We ran the Bethe-Salpeter equation (on r2SCAN's bands) on AgNO3 (R3c, rhombohedral) and found that its binding energy of the lowest singlet exciton by the Bethe-Salpeter equation is 1.500 eV, its height of the first bright exciton above the lowest singlet is 474 meV, its separation of the lowest singlet from the first that isn't dark is 474 meV, its total oscillator strength of the first bright exciton is 0.14 per nm³, its best-polarised oscillator strength of the first bright exciton is 0.2 per nm³ and its height of the lowest singlet exciton above the lowest triplet is 326.3 meV.
We ran the Bethe-Salpeter equation (on r2SCAN's bands) on Cs2NaPtH5 (P4/mmm) and found that its binding energy of the lowest singlet exciton by the Bethe-Salpeter equation is 0.381 eV and its separation of the lowest singlet from the first that isn't dark is 0.000 meV.
We ran the Bethe-Salpeter equation (on r2SCAN's bands) on InN2H5F2 (Cm, monoclinic) and found that its binding energy of the lowest singlet exciton by the Bethe-Salpeter equation is 0.896 eV, its height of the first bright exciton above the lowest singlet is 0.000 meV, its separation of the lowest singlet from the first that isn't dark is 0.000 meV, its total oscillator strength of the first bright exciton is 0.72 per nm³, its best-polarised oscillator strength of the first bright exciton is 2.2 per nm³ and its height of the lowest singlet exciton above the lowest triplet is 180.0 meV.
When orthorhombic VInO4 is calculated with the Bethe-Salpeter equation (on r2SCAN's bands), the binding energy of the lowest singlet exciton by the Bethe-Salpeter equation is 1.336 eV, the height of the first bright exciton above the lowest singlet is 162 meV, the total oscillator strength of the first bright exciton is 0.70 per nm³, the best-polarised oscillator strength of the first bright exciton is 2.1 per nm³ and the height of the lowest singlet exciton above the lowest triplet is 415.3 meV.
We ran the Bethe-Salpeter equation (on r2SCAN's bands) on SbF3 (Ama2, orthorhombic) and found that its binding energy of the lowest singlet exciton by the Bethe-Salpeter equation is 1.443 eV, its height of the first bright exciton above the lowest singlet is 0.000 meV, its total oscillator strength of the first bright exciton is 8.82 per nm³, its best-polarised oscillator strength of the first bright exciton is 26.5 per nm³ and its height of the lowest singlet exciton above the lowest triplet is 1127.7 meV.
We ran the Bethe-Salpeter equation (on r2SCAN's bands) on CaSiN2 (I-42d, tetragonal) (gap: G0W0) and found that its binding energy of the lowest singlet exciton by the Bethe-Salpeter equation is 0.669 eV, its height of the first bright exciton above the lowest singlet is 0.000 meV, its separation of the lowest singlet from the first that isn't dark is 0.000 meV, its total oscillator strength of the first bright exciton is 0.76 per nm³, its best-polarised oscillator strength of the first bright exciton is 1.1 per nm³ and its height of the lowest singlet exciton above the lowest triplet is 116.5 meV.
When BaGeO3 (P212121) (gap: G0W0) is calculated with the Bethe-Salpeter equation (on r2SCAN's bands), the binding energy of the lowest singlet exciton by the Bethe-Salpeter equation is 0.595 eV, the height of the first bright exciton above the lowest singlet is 1 meV, the separation of the lowest singlet from the first that isn't dark is 1 meV, the total oscillator strength of the first bright exciton is 0.25 per nm³ and the best-polarised oscillator strength of the first bright exciton is 0.7 per nm³.
We ran the Bethe-Salpeter equation (on r2SCAN's bands) on K2NaH3 (P-3m1) and found that its binding energy of the lowest singlet exciton by the Bethe-Salpeter equation is 1.052 eV, its height of the first bright exciton above the lowest singlet is 0.000 meV, its total oscillator strength of the first bright exciton is 8.85 per nm³, its best-polarised oscillator strength of the first bright exciton is 13.3 per nm³ and its height of the lowest singlet exciton above the lowest triplet is 380.3 meV.
We ran the Bethe-Salpeter equation (on r2SCAN's bands) on PbSb2O6-type SrSb2O6 and found that its binding energy of the lowest singlet exciton by the Bethe-Salpeter equation is 0.743 eV and its height of the lowest singlet exciton above the lowest triplet is 204.3 meV.
When TiOBr2 (Imm2, orthorhombic) is calculated with the Bethe-Salpeter equation (on r2SCAN's bands), the binding energy of the lowest singlet exciton by the Bethe-Salpeter equation is 0.712 eV, the height of the first bright exciton above the lowest singlet is 365 meV, the total oscillator strength of the first bright exciton is 0.57 per nm³, the best-polarised oscillator strength of the first bright exciton is 1.7 per nm³ and the height of the lowest singlet exciton above the lowest triplet is 38.8 meV.
When Na2LiTeF (P4/mmm) is calculated with the Bethe-Salpeter equation (on r2SCAN's bands), the binding energy of the lowest singlet exciton by the Bethe-Salpeter equation is 0.416 eV, the height of the first bright exciton above the lowest singlet is 374 meV and the height of the lowest singlet exciton above the lowest triplet is 47.2 meV.
We ran the Bethe-Salpeter equation (on r2SCAN's bands) on NaLi2VO4 (I-42m) (gap: G0W0) and found that its binding energy of the lowest singlet exciton by the Bethe-Salpeter equation is 2.587 eV, its height of the first bright exciton above the lowest singlet is 320 meV, its separation of the lowest singlet from the first that isn't dark is 320 meV, its total oscillator strength of the first bright exciton is 0.86 per nm³, its best-polarised oscillator strength of the first bright exciton is 1.3 per nm³ and its height of the lowest singlet exciton above the lowest triplet is 328.5 meV.
We ran the Bethe-Salpeter equation (on r2SCAN's bands) on Si2SBr2 (C2/m) and found that its binding energy of the lowest singlet exciton by the Bethe-Salpeter equation is 0.547 eV, its height of the first bright exciton above the lowest singlet is 0.000 meV, its separation of the lowest singlet from the first that isn't dark is 0.000 meV, its total oscillator strength of the first bright exciton is 0.80 per nm³, its best-polarised oscillator strength of the first bright exciton is 2.4 per nm³ and its height of the lowest singlet exciton above the lowest triplet is 70.3 meV.
We ran the Bethe-Salpeter equation (on r2SCAN's bands) on Na3AcI6 (sodium actinium iodide) (C2, monoclinic) and found that its binding energy of the lowest singlet exciton by the Bethe-Salpeter equation is 0.949 eV, its height of the first bright exciton above the lowest singlet is 74 meV, its total oscillator strength of the first bright exciton is 0.14 per nm³, its best-polarised oscillator strength of the first bright exciton is 0.4 per nm³ and its height of the lowest singlet exciton above the lowest triplet is 195.9 meV.
When C4H8O2N4 (P-1, triclinic) is calculated with the Bethe-Salpeter equation (on r2SCAN's bands), the binding energy of the lowest singlet exciton by the Bethe-Salpeter equation is 1.119 eV, the height of the first bright exciton above the lowest singlet is 0.000 meV, the total oscillator strength of the first bright exciton is 2.63 per nm³, the best-polarised oscillator strength of the first bright exciton is 7.9 per nm³ and the splitting between the lowest singlet and triplet excitons is 1285.4 meV.
When Cu2Ba3S2F4 (I4/mmm, tetragonal) is calculated with the Bethe-Salpeter equation (on r2SCAN's bands), the binding energy of the lowest singlet exciton by the Bethe-Salpeter equation is 0.401 eV and the height of the lowest singlet exciton above the lowest triplet is 38.7 meV.